Simulation summary

Al2GaB3N6 (space group P-6m2) | DFT-HSE06 | theoretical direct band gap: 2.967 eV